Computed values

[VO(H2O)5]²⁺ + H2PO4⁻ = [VO(H2PO4)(H2O)4]⁺ + H2O (aqueous), ligand, in any protonation state: phosphate by PBE0-D3(BJ)/SMD//B3LYP-D4 with 12 explicit outer waters (remark: the same calculation in ωB97M-V/SMD missed its lab check; the method's mean absolute error on like measurements is 3.3 log units; a structure keeps a stray imaginary mode) => log10 of the binding constant at 25 °C 3.4
Ti2AlC (No. 194), Pt diffusion by exchange with a vacancy, on Al's site, paired with a vacancy of Al by optB86b-vdW on r²SCAN geometries (remark: not checked against measurements; activation energies built on it missed their lab check) => migration barrier (within the (001) plane) 0.87 eV, top of the highest hop in which the guest moves (above the lowest guest-vacancy pair) 0.23 eV
Si3Ge (P-4m2) with Al on 0.521% of the Si sites (1.9×10²⁰ cm⁻³), ordered alloy, periodic array of neutral dopants, site beside 2 Si and 2 Ge, at the undoped r2SCAN lattice, site symmetry mm2, no spin-orbit coupling by TASK on r²SCAN geometries (remark: not checked against measurements; another form is close in energy, and other methods may prefer it) => dopant scattering potential for holes (rms matrix element times cell volume, between states 0.40 Å⁻¹ apart and 0.08 eV from the band edge) 220 eV Å³
monoclinic HfO2 (P21/c), Ba on Hf's site next to interstitial H, charge 0, spin 1/2, about C1 symmetry, nucleus: Hf with 7 O at 1.98 to 2.35 Å, 2.28 Å from the atom with the most spin by HSE06 (remark: this charge is never the stable one; the isotropic part lacks core polarization) => principal ¹⁷⁷Hf hyperfine value (smallest in size) -19.3 MHz, principal ¹⁷⁷Hf hyperfine value (middle in size) -20.3 MHz, principal ¹⁷⁷Hf hyperfine value (largest in size) -21.6 MHz
bare NiAl(110), ordered monolayer of the phosphonic acid C10H6F17O3P (R-PO(OH)2 → RPO3H* + ½ H2, R = 1H,1H,2H,2H-perfluorodecyl), 2.89 molecules per nm², 1 per cell by optB88-vdW on rev-vdW-DF2 geometries (remark: this kind of calculation missed its lab check; such changes were mostly too negative; noisy by about 0.05 eV) => change in work function on coating -0.05 eV
bare Pt(111), C atom (in C2H5; bonded to 2 H and C, and to Pt of the surface; one of 2 alike) of reacted GaEt3 (split into C2H5Ga (on Pt) and 2 × C2H5 (on Pt)), coverage 0.94 per nm² by PBEsol ΔSCF on r²SCAN+rVV10 geometries (remark: its lab check passed, but had no case like this; other products may be lower) => core-level C 1s binding energy (from the Fermi level, calibrated to one measured line) 283.37 eV
Zr in place of one Si atom 5.4 Å below the Sc-terminated ScSi(010) surface, axes c < a < b by r²SCAN+rVV10 on rescaled rev-vdW-DF2 geometries (remark: the same calculation in rev-vdW-DF2 missed its lab check on pure metals; run without spin, though it may be magnetic) => substitution energy (Zr taken from solid Zr, Si returned to solid Si) 3.96 eV
interstitial H near the Si3N4/Si(111) interface, 2.4 Å into the Si from interface 2, bonded to 1 Si at charge +1, bonded to 1 Si at charge -1 by HISS (remark: one site in one model; shallow levels aren't counted) => stable charge across the gap of Si 1 e
amorphous SiO2 surface with 4.1 fluorine atoms per square nanometer, etch step (*O)2SiF2 + CF2(g) → (*O)SiF2-CF2-*O (CF2 inserting into the Si-O back bond; once the site has reacted with 1 HF), at a site with one Si that starts bonded to F at 1.56, F at 1.57, O at 1.60 and O at 1.60 Å, whose 1.60 Å bond breaks, 1.45 nm² cell by r²SCAN+rVV10 (remark: one patch of a glass that a learned potential made; one site of one small amorphous model; the surface is metastable, as it has a lower form) => Si-C distance at the transition state (a bond that the reaction forms) 1.92 Å, O-C distance at the transition state (a bond that the reaction forms) 1.79 Å, Si-O distance at the transition state (a bond that the reaction breaks) 1.84 Å
gaseous V(NtBu)Cl3, name: (tert-butylimido)trichlorovanadium by G0W0@ωB97X-D3(BJ)//ωB97X-D3(BJ) (remark: not checked against measurements) => binding energy of occupied level 13 (counted from the highest, with levels of like energy grouped) 16.4 eV, binding energy of occupied level 14 (counted from the highest, with levels of like energy grouped) 18.6 eV, binding energy of occupied level 15 (counted from the highest, with levels of like energy grouped) 23.1 eV, binding energy of occupied level 16 (counted from the highest, with levels of like energy grouped) 23.9 eV, binding energy of occupied level 17 (counted from the highest, with levels of like energy grouped) 24.5 eV, binding energy of occupied level 18 (counted from the highest, with levels of like energy grouped) 27.8 eV
SiH2Cl2 adsorbed on bare β-Si3N4(10-10), coverage 0.76 per nm², reacted: split into SiH2Cl (on N) and Cl (on Si), 1 Si-Cl bond opened by ωB97M-V//r²SCAN+rVV10 (remark: not checked against measurements; other products may be lower) => reactive adsorption energy from the gas (negative if exothermic) -4.37 eV
plasma-free ALD of HfSi on the Si-terminated (210) face of HfSi (axes ordered b < c < a) with sequential HfF4, SiHCl3 and H2 pulses, doses: 10 Pa for 2 s then 100 Pa for 10 s then 100 Pa for 10 s, with 5 s purges by a mean-field microkinetic model on rev-vdW-DF2 (worse than guessing on published processes) (remark: this model missed its lab check; some by-products' volatility is assumed; no growth of HfSi; that may be false, as this functional puts deposition too far uphill; growth may be false, as a reactant would probably just condense) => net Hf growth per cycle (200 °C) 0.00 atoms/nm², net Si growth per cycle (200 °C) 0.00 atoms/nm²
(111) surface of SrF2, ligand transfer F* + AlCl(CH3)2 → CH3* + AlFCl(CH3), which hands CH3 to a top Sr atom (originally bonded to 7 F), 1.29 nm² cell by r²SCAN+rVV10 => C-Sr distance at the transition state (a bond that the reaction forms) 3.75 Å, Al-F distance at the transition state (a bond that the reaction forms) 1.71 Å, Al-C distance at the transition state (a bond that the reaction breaks) 2.75 Å, F-Sr distance at the transition state (a bond that the reaction breaks, shortest of 3) 4.55 Å, F-Sr distance at the transition state (a bond that the reaction breaks, longest of 3) 7.18 Å, lower bound on the transition state's imaginary frequency 135 cm-1
LuPdGe (No. 44), r2SCAN structure, axes a < c < b by PBEsol + Boltzmann transport with a constant relaxation time (remark: the same calculation in r2SCAN missed its lab check on Hall coefficients for a constant mean free path; so anisotropic that a polycrystal's value can lie far from the mean) => ordinary weak-field Hall coefficient at 295 K (negative if electron-like) (field along a) 2.62 ×10⁻¹⁰ m³/C, ordinary weak-field Hall coefficient at 295 K (negative if electron-like) (field along b) 13.5 ×10⁻¹⁰ m³/C, ordinary weak-field Hall coefficient at 295 K (negative if electron-like) (field along c) 7.79 ×10⁻¹⁰ m³/C, ordinary weak-field Hall coefficient at 295 K (negative if electron-like) (averaged over directions) 7.97 ×10⁻¹⁰ m³/C
AlN, complex formed by C at the N position and B at the Al position, charge +2, spin 1/2, about Cs symmetry, nucleus: C with 1 N at 1.53 Å, 1 B at 1.54 Å and 2 Al at 2.33 Å, part of the defect and with the most spin by PBEsol on HSE06 geometries => isotropic ¹³C hyperfine coupling a 52.7 MHz, axial ¹³C hyperfine coupling b (A∥ = a + 2b) 53.4 MHz, net spin on the atom (in its Voronoi cell) 0.568 electrons
near-interface C_O plus H in an a-SiO2/a-InGaZnO4 stack, 1.2 Å into the amorphous SiO2 from interface 1 by HSE06 (remark: one site in one model) => net spin moment (charge state 0) 1 μB, largest Hirshfeld spin of one atom, on C (charge state 0) 0.60 μB